Simulation summary

According to HSE06+SOC, electrons in Ca5As4 (Cmce) has a Seebeck coefficient α for a doping density of 1e+18/cm³ at 900 K of -221 μV K⁻¹, a Seebeck coefficient α for a doping density of 1e+19/cm³ at 900 K of -527 μV K⁻¹, a Seebeck coefficient α for a doping density of 1e+20/cm³ at 900 K of -373 μV K⁻¹ and a Seebeck coefficient α for a doping density of 1e+21/cm³ at 900 K of -169 μV K⁻¹.
At the r2SCAN+SOC level, conduction electrons in Ba2BiScO6 (Fm-3m, No. 225) shows a Seebeck coefficient α for a doping density of 1e+18/cm³ at 900 K of -670 μV K⁻¹, a Seebeck coefficient α for a doping density of 1e+19/cm³ at 900 K of -472 μV K⁻¹, a Seebeck coefficient α for a doping density of 1e+20/cm³ at 900 K of -278 μV K⁻¹ and a Seebeck coefficient α for a doping density of 1e+21/cm³ at 900 K of -111 μV K⁻¹.
According to r2SCAN+SOC, mobile holes (h⁺) in ordered AgAlSe0.5S1.5 (C2, No. 5) has a Seebeck coefficient α for a doping density of 1e+18/cm³ at 900 K of 812 μV K⁻¹, a Seebeck coefficient α for a doping density of 1e+19/cm³ at 900 K of 614 μV K⁻¹, a Seebeck coefficient α for a doping density of 1e+20/cm³ at 900 K of 415 μV K⁻¹ and a Seebeck coefficient α for a doping density of 1e+21/cm³ at 900 K of 216 μV K⁻¹.
At the r2SCAN+SOC level, holes in Ag4CdSi2S7 (Cc) shows a Seebeck coefficient α for a doping density of 1e+18/cm³ at 900 K of 679 μV K⁻¹, a Seebeck coefficient α for a doping density of 1e+19/cm³ at 900 K of 480 μV K⁻¹, a Seebeck coefficient α for a doping density of 1e+20/cm³ at 900 K of 282 μV K⁻¹ and a Seebeck coefficient α for a doping density of 1e+21/cm³ at 900 K of 93 μV K⁻¹.